DFT results

DFT-PBEsol predicts that La2AgZn3 in Cm, #8 has a bulk resistivity at room temperature of 76.7 μΩ cm.

BLYP gives BaSrCdB2O6 in Cm, #8 (remark: doubtful: it includes the strain energy of another functional's geometry) a formation energy per atom of -2.58 eV/atom.

DFT-PBEsol predicts that Zr5Co in P4/mmm has a bulk modulus B0 of 112 GPa.

DFT-PBEsol gives Mg2AsN3 in Cmc2_1, #36 a polycrystalline transverse sound velocity of 4.298 km/s and a Debye temperature derived from elastic moduli of 621.6 K.

DFT (LDA) predicts that C15 TaCo2 in Fd-3m, #227 has a DOS within ~0.4 eV of EF of 1.514 states/eV per atom and a largest single-site spin moment (m_max) of 0.000 μB.

DFT (LDA) gives BaSrBiTaO6 in Cm, #8 a conduction-band effective mass of 0.52 m_e.

DFT-PBEsol predicts that MgLaCuP2 in P3m1, #156 (-0.8% equibiaxial strain in (11-20)) has a volume of 19.8 Å³ per atom.

PET-MAD-S 1.6 (machine-learned potential) predicts that Hg2Tl4Cl3F in C222, #21 has a formation energy per atom of -0.98 eV/atom.

DFT-PBEsol predicts that Al4N2PAs in P-42m, #111 has a DOS within ~0.2 eV of EF of 0.181 states/eV per atom.

BEEF-vdW predicts that 1T-TaSe2 (uniaxially strained by -0.8% along [11-20]) (remark: without LO-TO splitting) has a highest optical phonon frequency at Γ of 259 cm-1.

CAM-B3LYP+SOC gives InTaF6 in R-3m, #166 a calculated VBM–CBM gap of 7.82 eV.

DFT-PBEsol gives CaLuZn in I4mm, #107 (constrained to the CaLaZn lattice) a bulk resistivity at room temperature of 40.8 μΩ cm.

PET-MAD-S 1.6+D3(BJ) (machine-learned potential) gives Rb2PbZnF6 in Fm-3m, #225 a G_Hill of 21.15 GPa, an aggregate Young's modulus Y (VRH) of 56.84 GPa, an elastic constant C11 of 115.3 GPa, an elastic constant C12 of 33.31 GPa, an elastic constant C44 of 13.12 GPa and a Poisson's ratio (Hill) of 0.344.

DFT-HSE06 gives alpha-Ga2O3 (uniaxially strained by +3% along [1-100]) a calculated VBM–CBM gap of 4.44 eV. When unstrained Ga2O3 (α, corundum, R-3c) is measured, the band gap is 5.1 eV.

DFT-PBEsol predicts that Rh in P63/mmc (+2% biaxial strain in the (0001) plane, other dimensions held) has a basal-plane ρe-ph at room temperature of 9.386 μΩ cm, a ρc (phonon-limited, 300 K) of 8.633 μΩ cm, an electron-phonon coupling constant λ of 0.459 and an electron MFP at room temperature of 5.049 nm. As measured, unstrained Rh (Fm-3m) has a resistivity of 4.5 μΩ cm (273 to 373 K), a resistivity of 4.7 μΩ cm (293 K, pure, annealed) and an electron–phonon coupling constant of 0.27 (empirical, from tunnelling, Tc and specific heat).

optPBE-vdW predicts that SrCa2TeO6 in R-3 has a G_Hill of 52.41 GPa, an aggregate Young's modulus Y (VRH) of 133.6 GPa, an elastic constant C11 of 189.6 GPa, an elastic constant C12 of 76.61 GPa and an elastic constant C13 of 50.99 GPa.